{"compound": "amorphous InGaZnO₄ quenched at 270 K/ps", "system": "O atom (bonded to 1 Ga and 3 Zn; 3.58 Å from the defect) at interstitial H (charge +1; as a hydroxyl; nearest metals Zn at 2.6 Å, Ga at 2.7 Å, In at 2.7 Å, Zn at 2.7 Å and Zn at 2.8 Å)", "method": "r²SCAN", "remark": "not checked against measurements; a learned potential made the glass; without the cell's charged background, about 0.2 eV higher per unit of positive charge; with the core hole its sign may differ", "initial-state ΔBE(O 1s) vs. the O mean in the defect-free film [eV]": 0.28, "initial-state ΔBE(O 1s) vs. the same atom without the defect [eV]": 0.17}